Calculated properties

Crystal & Symmetry & Case & Theory & Distance between the Ge-S neighbours that the load stretches most (at 17.5% shear strain) [Å] & Distance between the Ge-S neighbours that the load stretches most (at 21% shear strain) [Å] & Distance between the Ge-S neighbours that the load stretches most (at 24.5% shear strain) [Å] & Distance between the Ge-S neighbours that the load stretches most (at 26.2% shear strain) [Å] & Distance between the Ge-S neighbours that the load stretches most (at 28% shear strain) [Å] & Distance between the Ge-S neighbours that the load stretches most (at 29.8% shear strain) [Å] \\
\hline
Ge & Fd-3m & ordered alloy with S on 1 of 16 Ge sites, neutral Ge15S cell of symmetry F-43m, in shear on (111) along [11-2], other stresses relaxed & r2SCAN & 2.669 & 2.688 & 2.713 & 2.767 & 2.840 & 2.922 \\